compound & case & theory & remark & maximum potential energy along the trajectory relative to the perfect crystal [eV] \\
\hline
Al2O3 & recoiling Al atom, corundum structure, bonded to 6 O, 190-atom cell at 0 K, kicked along [1 -0.12 -0.88 -0.05], 38° from pointing at a bonded neighbour, on a line that passes 0.8 Å from the Al atom 2.7 Å ahead, one trajectory after a recoil of 81 eV & HSE06 on r2SCAN geometries & not checked against measurements & 54.34 \\